O vacancy in the near-interface region of amorphous SiO2 on a single MoS2 layer, 2.7 Å into the amorphous SiO2 from interface 1, at a site bonded to 2 Si by r2SCAN+rVV10 (remark: one site in one model; a metastable level in HSE06; not converged with the cell's size; the same calculation in HSE06 missed its lab check) => energy separation from the monolayer MoS2 VBM up to the (+2/+1) transition level 0.04 eV
Cl on S's site with added H near the interface of amorphous HfO2 on monolayer MoS2, 1.3 Å into the monolayer MoS2 from interface 1 by r2SCAN+rVV10 (remark: one site in one model; one charge is only metastable; the same calculation in HSE06 missed its lab check) => energy separation from the monolayer MoS2 VBM up to the (0/-1) transition level 1.93 eV, energy separation from the monolayer MoS2 VBM up to the (-1/-2) transition level 2.13 eV
S on O's site near the interface of amorphous Al2O3 on monolayer MoS2, 1.0 Å into the amorphous Al2O3 from interface 1, at a site bonded to 3 Al by HSE06+D3(BJ) (remark: one site in one model; a metastable level; includes a wider rearrangement of the stack; not converged with the cell's size; this method missed its lab check) => energy separation from the monolayer MoS2 VBM up to the (+2/+1) transition level 0.88 eV, transition level below conduction band of monolayer MoS2 (+2/+1) 1.24 eV, trap energy E_T − E_V for the +2/+1 transition, with respect to the a-Al2O3 valence band 1.46 eV, trap depth below the conduction band of amorphous Al2O3, +2/+1 transition 3.97 eV, energy separation from the monolayer MoS2 VBM up to the (+1/0) transition level 0.48 eV, transition level below conduction band of monolayer MoS2 (+1/0) 1.64 eV